DFT results

Q: What does HSE give for indium replacing silicon (In_Si) in zinc-blende Ge0.5Si0.5 in F-43m, cubic?
A: The In–Ge nearest-neighbour bond length for charge 0 is 2.52 angstrom and the off-center displacement of In (charge state 0) is 0.03 angstrom.